DFT results

[HSE06 hybrid DFT] Hf5RuRh4, film with its surfaces parallel to the (110) planes, about 9 Å thick, with Cu for the outermost Rh: density of states within about 0.2 eV of the Fermi level = 0.758 states/eV per atom